HSE gives substitutional niobium on the platinum site in L12 MnPt3 (substituted fraction x = 1/24) (remark: doubtful) a net spin moment of the cell of 39.15 μB.
r²SCAN predicts that a neutral lead-on-tellurium antisite in Pb4SSe2Te [P2/m] (32-atom simulation cell) (remark: doubtful: the moment doesn't fit the electron count, so bands are partly filled on this k-mesh) has a net spin moment of the cell of 1.777 μB and a largest spin moment on one atom of 0.465 μB.
mBJ predicts that a neutral indium-site vacancy in Sc2InGaO6 [R3] (40-atom simulation cell) has a net spin moment of the cell of 3 μB and a largest spin moment on one atom of 0.713 μB.
r²SCAN gives substitutional cadmium on the lithium site (site 2 of 2) in Li2CaPbCl6 [R3] (substituted fraction x = 1/8) a net spin moment of the cell of 1 μB and a largest spin moment on one atom of 0.234 μB.